Calculated properties

DFT-r2SCAN run on Ga₂InCa₂GeSi₂O₁₂F (P2₁/m) finished: net magnetic moment = 0.0 μB per atom
r2SCANh run on VNbO₄ (P2/c) finished: net magnetic moment = 0.0 μB per atom
DFT-r2SCAN run on Mo₄Ti₃C₇ (P3m1) finished: net magnetic moment = 0.0 μB per atom
r2SCAN+rVV10 run on SnIn₆S₈ (Fm3̄m) finished: net magnetic moment = 0.0 μB per atom
r2SCAN+rVV10 run on ZnLi₂Te₂ (Fdd2) finished: net magnetic moment = 0.0 μB per atom
r2SCAN+rVV10 run on AlSc₃B₅ (P6̄2m) finished: net magnetic moment = 0.0 μB per atom
r2SCAN+D4 run on rhombohedral GeSe (R3m) finished: net magnetic moment = 0.0 μB per atom
DFT-r2SCAN run on Nb₂TiSe (P4/nmm) finished: net magnetic moment = 0.0 μB per atom